DFT results

[PBE] ReNCl4 (I4), V_{Cl}×, periodic cell with 24 atoms (remark: doubtful): net spin moment of the cell = 0.000 μB, largest spin moment on one atom = 0.000 μB
[RPBE] HfWO5 (Pmm2), N_{O} (site 3 of 6), x_N = 5% (remark: doubtful: the cell isn't fully relaxed): net spin moment of the cell = 0.031 μB, largest spin moment on one atom = 0.013 μB